Al2MnCu (P4/mmm)
functional: DFT-PBEsol
lattice constant a: 2.798 Å
lattice constant c: 6.510 Å
density: 5.620 g/cm³
mean distance to the nearest neighbour: 2.557 Å
shortest distance between two atoms: 2.552 Å

Ni2CuZn3 (P4/mmm), (110) face, 7.6-Å-thick slab
functional: DFT-PBEsol
remark: doubtful
density of states within about 0.2 eV of the Fermi level: 0.375 states/eV per atom

Si2As2O (Cmc21)
functional: DFT-PBE
remark: doubtful: it includes the strain energy of another functional's geometry
formation energy: -0.6 eV/atom

monoclinic Cu2SnS3, (010) face, 17.2-Å-thick slab
functional: DFT-PBEsol
surface energy: 0.5 J/m2

BaTaSbO6 (P312), (11-20) face, 8.1-Å-thick slab
functional: HSE06@PBE
electron affinity: 4.4 eV

WTiMo2Te8 (Cm)
functional: rVV10
lattice constant a: 7.299 Å
lattice constant b: 28.08 Å
lattice constant c: 3.631 Å

Ge2CSi5 (Pm)
functional: PET-MAD-S 1.6 (machine-learned potential)
energy of mixing from Ge3Si5 and C3Si5 in the Amm2 structure: 184.1 meV/atom

H4SnN2F2 (C2/m), freestanding sheet, 2L
functional: rev-vdW-DF2
mean electron effective mass: 0.42 m_e

pyrite-type RuS2 (Pa-3), neutral Ru vacancy, 24-atom cell
functional: DFT (r2SCAN)
theoretical widest gap near the Fermi level: 0.800 eV
theoretical gap between filled and empty levels: 0.000 eV
lab value: undoped RuS2 (Pa-3): band gap = 1.3 eV

Ga2AlPAs2 (Imm2), (010) face, 11.9-Å-thick slab
functional: DFT-PBEsol
ionization energy: 5.2 eV

MgCdZnO3 (Imm2), neutral H interstitial, 30-atom cell
functional: DFT-PBEsol
largest shift of a host atom: 0.323 Å

TaVSn2S6TeSe (P3m1)
functional: HSE03
largest spin moment on one atom: 1.628 μB

periclase (MgO), (110) face, 4.5-Å-thick slab
functional: LAK
electron affinity: 2.9 eV
lab value: MgO (Fm-3m): electron affinity = 1 eV

Ba3HfTi2O9 (Cmm2), F atom occupying an O lattice site (next to 2 Hf), site fraction 1/18
functional: DFT-PBEsol
lattice constant a: 5.700 Å
lattice constant b: 17.07 Å
lattice constant c: 4.084 Å
mean distance from the doped site to its 2 nearest neighbours: 2.120 Å
change in volume per atom: -0.260 %

HfTeS2 (P21/m), sheet, 1 layer
functional: vdW-DF-cx
work function: 4.7 eV

Al, film, in (11-20) orientation,, slab thickness of about 10 Å
functional: DFT-PBE
work function: 4.1 eV